DFT results

Compound	Space group	Case	measured	Functional	Remark	Result
orthorhombic In2AlP2Sb	Imm2	(010) surface plane, film thickness 8.5 Å	-	PET-OMat-S (machine-learned potential)	-	surface energy γ 0.54 J/m²
orthorhombic tantala	Pmmn	(010) surface plane, film thickness 19.5 Å	-	DFT (PBEsol)	-	average distance from each atom to its closest neighbor 1.921 Å; film thickness measured between the outermost atomic centers 17.46 Å; min. internuclear distance 1.872 Å
1T-tantalum(IV) sulfide	-	atomically thin sheet, thickness of 3 layers	-	rev-vdW-DF2	-	DOS within ~0.2 eV of E_F 0.493 states/eV per atom
trigonal GaAlN2 (gallium aluminum nitride)	P3m1	(11-20) surface plane, film thickness 7.9 Å	-	DFT (PBEsol)	-	valence band maximum below the vacuum level 5.76 eV
GeSi5	Imm2	(100) surface, 5.8 Å film, hydrogen-capped	-	SCAN	-	valence band maximum below the vacuum level 5.04 eV
hexagonal HfZrN2 (hafnium zirconium nitride)	P-6m2	neutral vacancy on the Hf sublattice (V(Hf)), 36-site supercell	-	DFT (PBE)	-	average outward displacement of the defect's nearest neighbors 0.115 Å; largest atomic shift in the host crystal 0.119 Å
orthorhombic KLiAu2S2 (potassium lithium gold sulfide)	Amm2	(010) surface plane, film thickness 14.7 Å	-	DFT (PBEsol)	doubtful: the cells may differ in a second way, such as a distortion that only some of them made, so their differences needn't come from the stated change	valence band maximum below the vacuum level 4.70 eV
monoclinic PdNiGe2 (palladium nickel germanide)	P21/m	(010) surface plane, film thickness 5.3 Å	-	DFT (PBE)	-	DOS within ~0.2 eV of E_F 0.439 states/eV per atom
monoclinic Ga3AlN4 (gallium aluminum nitride)	Cm	-	-	MACE-MPA-0+D3(BJ) (machine-learned potential)	-	volume per atom 11.2 Å³ per atom
rhombohedral MgScGaO4 (magnesium scandium gallium oxide)	R3m	-	-	r2SCAN+rVV10	-	calculated E_gap 4.01 eV
MgZnSn2O6	R3	neutral Zn interstitial, 40-atom cell, from the pure elements	-	MACE-MPA-0+D3(BJ) (machine-learned potential)	-	ΔE_f 1.92 eV
CuPt-ordered Ga2AsSb	R3m	Se substituting for As, 1 in 7	-	SCAN	-	DOS within ~0.4 eV of E_F 0.113 states/eV per atom
HfTiS4	P2/m	-	-	PET-OMat-S (machine-learned potential)	doubtful: it includes the strain energy of another functional's geometry	ΔH_f -1.41 eV atom⁻¹
SnSi7Ge8	P1	neutral Si vacancy (site 5 of 7), 32-atom cell	-	DFT (PBE)	-	average outward displacement of the defect's nearest neighbors -0.209 Å; largest atomic shift in the host crystal 0.272 Å
trigonal Y3ScIn4Al4N12	P3m1	N-site C (C(N)) (site 4 of 6), 1 of 12 replaced	-	DFT-LDA	doubtful	total magnetization of the cell 0.455 μB; largest on-site spin moment 0.104 μB
monoclinic potassium hydrogen sulfide	P21/m	(010) surface plane, film thickness 9.7 Å	-	DFT (PBEsol)	-	conduction band minimum below the vacuum level 1.79 eV
trigonal CdZnS2 (cadmium zinc sulfide)	P3m1	(11-20) surface plane, film thickness 5.9 Å	-	DFT (PBEsol)	-	valence band maximum below the vacuum level 6.12 eV
tetragonal CeFeSi (cerium iron silicide)	P4/nmm	(100) surface plane, film thickness 4.0 Å	-	DFT (PBEsol)	-	surface energy γ 1.49 J/m²
GeSiCSn	P3m1	(11-20) surface, 7.5 Å film	-	PBE+D3(BJ)	-	valence band maximum below the vacuum level 4.54 eV
tetragonal Cs2FI	P4/mbm	I-site Se (Se(I)), 1 of 8 replaced	-	DFT (r2SCAN)	-	total magnetization of the cell 0.999 μB; largest on-site spin moment 0.491 μB
trigonal Cd2HgSe2S	P3m1	-	-	PBEsol0	doubtful: it includes the strain energy of another functional's geometry	alloy formation enthalpy from the P3m1 parent compounds Cd2HgS3 and Cd2HgSe3 -0.252 meV per atom
rhombohedral Sn2S3Se	R-3m	-	-	DFT (PBEsol)	-	ΔH_f -0.42 eV atom⁻¹
tetragonal intermetallic Fe3Co2Ni	P4/mmm	Ni-site Cu (Cu(Ni)), 1 of 4 replaced	-	DFT (PBE)	-	substitution energy E_sub 0.39 eV
Ga2ScN3	Cm	-	-	DFT (PBE)	-	hole effective mass m_h* harmonically averaged over directions 0.820 m₀; shear modulus (VRH average) 68.78 GPa; aggregate Young's modulus Y (VRH) 179.7 GPa; highest phonon frequency at q = 0 for the cell used in the calculation 680.5 cm^-1; isotropic Poisson ratio (VRH) 0.306; longitudinal sound speed in the polycrystalline material 7.062 km/s
triclinic Ge2SnSiO8	P1	-	-	MACE-MPA-0 (machine-learned potential)	-	volume per atom 17.0 Å³ per atom
monoclinic LiNH2O3	P21/c	atomically thin sheet, 1 monolayer	-	DFT (r2SCAN)	-	conduction band minimum below the vacuum level 3.63 eV
monoclinic As2SSeCl2	P21/m	-	-	PBE+D3(BJ)	-	density 4.008 g/cc; average distance from each atom to its closest neighbor 2.481 Å; cell parameter a 7.738 Å; lattice constant b 3.658 Å; cell parameter along the c axis 9.714 Å; β (conventional cell) 90.90 degrees
SnGeTe2Se2	-	atomically thin sheet	-	WC	-	DOS within ~0.4 eV of E_F 0.466 states/eV per atom
rhombohedral Zn2SeTe	R3m	-	ZnSe0.5Te0.5 (alloy, F-43m): band gap = 2.3 eV	DFT (PBEsol)	-	calculated largest energy gap near the Fermi level 0.536 eV; calculated energy gap between occupied and unoccupied states 0.536 eV
Si2CGe	P3m1	(11-20) surface, 3.5 Å film	-	PET-MAD-S 1.6 (machine-learned potential)	-	surface energy γ 0.44 J/m²
monoclinic InGaAl2P4 (indium gallium aluminum phosphide)	Cm	(010) surface plane, film thickness 9.9 Å	-	DFT (PBEsol)	-	conduction band minimum below the vacuum level 4.38 eV
trigonal GeSSe	P3m1	atomically thin sheet, thickness of 3 layers	-	PBE+D3(BJ)	-	average distance from each atom to its closest neighbor 2.478 Å; z_max − z_min of the atomic positions 14.62 Å; mean layer spacing 5.857 Å